At the DFT-r2SCAN level, chromium sulfide (Cr$_{2}$S$_{3}$) (space group Pbcn, No. 60) shows a ρ$_{calc}$ of 4.00 g/cc and a cohesive energy E$_{c}$ of 4.17 eV per atom. As measured, Cr2S3 (phase not stated) has a density of 3.8 g/cm³ and a cohesive energy of 4.05 eV per atom (heats of formation). At the DFT-r2SCAN level, Hf$_{6}$Ir$_{7}$Al$_{16}$ intermetallic (space group Fm-3m, No. 225) shows a net spin moment of 0.00 μB/atom. At the DFT-HSE06 level, rubidium lead magnesium fluoride (Rb$_{2}$PbMgF$_{6}$) (space group Fm-3m, No. 225) shows a net spin moment of 0.00 μB/atom. At the DFT-r2SCAN level, potassium titanium iridium oxide (K$_{2}$TiIrO$_{6}$) (space group Fm-3m, No. 225) shows a formation energy per atom of -1.93 eV per atom. According to DFT-r2SCAN, CaIr$_{2}$In intermetallic (space group Pmma, No. 51) has a net spin moment of 0.00 μB/atom. At the r²SCAN+rVV10 level, SiH$_{3}$I (space group Cmc2$_{1}$, No. 36) shows a net spin moment of 0.00 μB/atom. At the r²SCAN+U level, lithium cobalt bromide (Li$_{2}$CoBr$_{4}$) (space group Cmmm, No. 65) shows a ρ$_{calc}$ of 4.04 g/cc and an energy relative to competing phases of 6 meV/atom. At the DFT (HSE06) level, MnGeO$_{3}$ ilmenite (start: HSE06) shows a HSE06 starting-point band gap for G0W0 of 3.55 eV. According to DFT-PBEsol, Mg$_{3}$Ni$_{4}$Al$_{8}$ intermetallic (space group Fm-3m, No. 225) has a ρ$_{calc}$ of 4.03 g/cc and an electronic DOS g(E$_{F}$) of 0.29 per eV per atom. According to DFT-PBEsol, SmGa$_{2}$ intermetallic (space group P6/mmm, No. 191) has a ΔE(f → empty bands) in the Hubbard-I limit of 5.4 eV. At the DFT-r2SCAN level, sodium palladium antimonide (Na$_{3}$PdSb) (space group P2$_{1}$3, No. 198) shows a net spin moment of 0.00 μB/atom. At the DFT-PBE level, LiNbO3-type MgSnO$_{3}$ shows a net spin moment of 0.00 μB/atom.